When gaseous Zr(NMe2)2(OH)2 (name: bis(dimethylamido)dihydroxozirconium) is calculated with B2GP-PLYP-D3(BJ)//ωB97X-D3(BJ) (remark: not checked against measurements), the vertical ionization energy is 7.74 eV and the AIE is 7.01 eV. We ran r2SCAN-D4//ωB97X-D3(BJ) on gaseous SiH3(vinyl) (name: vinylsilane) (remark: not checked against measurements) and found that its vertical ionization energy is 10.06 eV and its AIE is 9.54 eV. When gaseous OsCl3 (name: osmium trichloride) is calculated with PBE0-D3(BJ)//ωB97X-D3(BJ) (remark: not checked against measurements), the vertical ionization energy is 9.20 eV, the AIE is 8.74 eV, the EA (vertical) is 2.55 eV and the electron affinity (adiabatic) is 2.86 eV. We ran PBE0-D3(BJ)//ωB97X-D3(BJ) on gaseous CH2 (name: methylene) (remark: not checked against measurements) and found that its vertical ionization energy is 10.53 eV, its EA (vertical) is 0.07 eV and its VDE of the anion is 0.94 eV. When gaseous GaCl3(OH2) (name: aquatrichlorogallium) is calculated with PBE0-D3(BJ)//ωB97X-D3(BJ) (remark: not checked against measurements), the vertical ionization energy is 10.85 eV, the AIE is 10.26 eV, the EA (vertical) is 0.30 eV, the EA_ad (anion is a loosely bound fragment complex) is 1.57 eV and the E(neutral) − E(anion) at the optimised anion geometry (weakly bound fragments) is 3.61 eV. When gaseous TaFCl (name: chlorofluorotantalum) is calculated with PBE0-D3(BJ)//ωB97X-D3(BJ) (remark: not checked against measurements; a ground state's spin is unsure), the vertical ionization energy is 8.37 eV, the AIE is 7.92 eV, the EA (vertical) is 1.27 eV, the electron affinity (adiabatic) is 1.27 eV and the VDE of the anion is 1.35 eV. We ran PBE0-D3(BJ)//ωB97X-D3(BJ) on gaseous TaCl4(OAc) (name: (acetato)tetrachlorotantalum) (remark: not checked against measurements) and found that its vertical ionization energy is 10.61 eV, its AIE is 9.82 eV, its EA (vertical) is 2.03 eV, its electron affinity (adiabatic) is 2.27 eV and its VDE of the anion is 2.57 eV. We ran ωB97M-V//ωB97X-D3(BJ) on gaseous BH2(vinyl) (name: vinylborane) (remark: not checked against measurements) and found that its vertical ionization energy is 10.83 eV, its AIE is 9.84 eV, its EA (vertical) is 0.09 eV, its electron affinity (adiabatic) is 0.31 eV and its VDE of the anion is 0.36 eV. When gaseous Ga(OMe)3 (name: trimethoxogallium) is calculated with PBE0-D3(BJ)//ωB97X-D3(BJ) (remark: not checked against measurements), the vertical ionization energy is 9.66 eV, the adiabatic ionization potential with rearrangement of the cation is 8.77 eV, the electron affinity (adiabatic) is 0.78 eV and the VDE of the anion is 1.92 eV. We ran ωB97M-V//ωB97X-D3(BJ) on gaseous CoF(CO)3 (name: tricarbonylfluorocobalt) (remark: not checked against measurements; a ground state's spin is unsure) and found that its vertical ionization energy is 8.72 eV, its AIE is 8.00 eV and its electron affinity (adiabatic) is 1.37 eV. We ran r2SCAN-D4//ωB97X-D3(BJ) on gaseous SiH3(OSiMe3) (name: (trimethylsiloxy)silane) (remark: not checked against measurements) and found that its vertical ionization energy is 9.61 eV and its AIE is 9.06 eV. We ran B2GP-PLYP-D3(BJ)//ωB97X-D3(BJ) on gaseous TaI4 (name: tantalum tetraiodide) (remark: not checked against measurements) and found that its vertical ionization energy is 6.35 eV, its AIE is 6.37 eV and its electron affinity (adiabatic) is 2.22 eV. When gaseous InMe2(OH2) (name: aquadimethylindium) is calculated with ωB97M-V//ωB97X-D3(BJ) (remark: not checked against measurements), the vertical ionization energy is 6.42 eV, the AIE is 5.13 eV, the EA (vertical) is 0.50 eV, the EA_ad (anion is a loosely bound fragment complex) is 1.34 eV and the E(neutral) − E(anion) at the optimised anion geometry (weakly bound fragments) is 1.90 eV. We ran CCSD(T)//ωB97X-D3(BJ) on gaseous Al(O2CH)3 (name: tris(formato)aluminium) (remark: not checked against measurements) and found that its vertical ionization energy is 12.07 eV and its adiabatic ionization potential with rearrangement of the cation is 10.49 eV. We ran ωB97M-V//ωB97X-D3(BJ) on gaseous RhF3 (name: rhodium trifluoride) (remark: not checked against measurements) and found that its vertical ionization energy is 11.79 eV and its EA (vertical) is 3.16 eV. When gaseous GaCl3(PH3) (name: trichloro(phosphine)gallium) is calculated with PBE0-D3(BJ)//ωB97X-D3(BJ) (remark: not checked against measurements), the vertical ionization energy is 10.48 eV, the EA_ad (anion is a loosely bound fragment complex) is 1.38 eV and the E(neutral) − E(anion) at the optimised anion geometry (weakly bound fragments) is 3.37 eV.